First-principles data

Formula  Functional  Remark  Reaction energy (each species adsorbed separately) [eV]
formation of Al(N(CH3)2)3Br* and TiBr3* from Al(N(CH3)2)3* and TiBr4* on the Al termination of γ-TiAl(110)  rev-vdW-DF2  this method puts whole depositions too far uphill  0.27